DFT results

Al3Lu in Pm-3m, Lu-rich by 0.2 at.% by PBEsol + dilute-defect thermodynamics (remark: the same calculation in r2SCAN missed its lab check on diffusion in compounds; a lower path may exist) → effective diffusion activation energy at 300 °C, Lu-site vacancy mechanism, E_f + E_m 6.52 eV, total effective activation energy Q for diffusion by the Al antisite/vacancy defect pair at 300 °C, sum of formation and migration terms 9.88 eV, Q_2V,eff at 300 °C (E_f,2V + E_m,2V) 5.57 eV, effective activation energy for diffusion via the Lu interstitial at 300 °C (formation + migration) 2.77 eV